Calculated properties

Calculations on Mg2Ir3Si (Cmmm) with r²SCAN yield an unscreened Drude plasma energy of 5.84 eV, a smallest principal Drude plasma energy ħω_p of 5.51 eV, a lowest plasmon frequency of 20.46 eV, a solar-weighted absorptance of an optically thick sample of 43 %, a VLT (10 nm film) of 30 % and a hyperbolic window width of 0.00 eV. Calculations on MgSn3 (Pm-3m) with r²SCAN yield a C_abs/V of a small sphere in water (400–700 nm) of 6.0 μm²/μm³ and a C_abs/V of a small sphere in water (700–1350 nm) of 1.0 μm²/μm³. With r²SCAN, we obtain for GdNiSn (Pnma) a reflectivity at 450 nm of 42 %, a reflectivity at 550 nm of 45 %, a reflectivity at 633 nm of 47 % and a reflectivity at 650 nm of 47 %. Calculations on InAl2Cl8 (C2/m) with r²SCAN+rVV10 yield a CBM effective mass of 19.00 m₀. Calculations on Cs2ReBr2Cl4 (I4/mmm) with r²SCAN+rVV10 yield an electric field gradient V_zz at Cs of 1.26 ×10²¹ V/m², an EFG asymmetry parameter η at the Cs site of 0.00, a magnitude of e²qQ/h at the Cs site of 0.105 MHz, a highest ν_NQR(Cs) of 0.022 MHz, an electric field gradient V_zz at Re of 6.51 ×10²¹ V/m² and an EFG asymmetry parameter η at the Re site of 0.00. Calculations on YPuO4 (P4/mmm) with r²SCAN+U yield a first-neighbor distance r(Pu–O) of 2.27 Å and a first-neighbor distance r(Y–O) of 2.34 Å. Calculations on Rb3K2IO6 (C2/m) with r²SCAN yield an electron density-of-states effective mass of 0.48 m₀, an electron effective density of states (Nc) at 300 K of 8.4e+18 cm^-3, an energy distance from the lowest conduction band to the next of 3.07 eV, an effective mass of a hole (m*_h) of 9.9 m₀, a hole density-of-states effective mass of 23 m₀ and a valence band effective density of states N_v at 300 K of 2.8e+21 cm^-3. Calculations on Ba3Pd4Bi4 (Pmmm) with r²SCAN+rVV10 yield a Ba 5d PDOS at E_F (states/eV/Ba atom) of 0.24, a Pd 4d PDOS at E_F (states/eV/Pd atom) of 0.15, a Bi 6s PDOS at E_F (states/eV/Bi atom) of 0.017 and a Bi 6p PDOS at E_F (states/eV/Bi atom) of 0.38. With r²SCAN, we obtain for cesium iodate (CsIO3) (R3m) a bulk modulus B of 23 GPa. With r²SCAN+rVV10, we obtain for Ca4Pd3Bi8 (P-4m2) a hyperbolic window width of 0.00 eV and an absorptive part ε_2 of the interband dielectric function averaged from 800 to 2500 nm of 49. With r²SCAN, we obtain for MoRh2 (Pnma) a Mo 4d PDOS at E_F (states/eV/Mo atom) of 0.65 and a Rh 4d PDOS at E_F (states/eV/Rh atom) of 0.52. With r²SCAN, we obtain for UCr2Al20 (Fd-3m) an electric field gradient V_zz at U of 0.00 ×10²¹ V/m², an electric field gradient V_zz at Cr of -2.52 ×10²¹ V/m², an EFG asymmetry parameter η at the Cr site of 0.00, a magnitude of e²qQ/h at the Cr site of 9.13 MHz and a highest ν_NQR(Cr) of 4.56 MHz.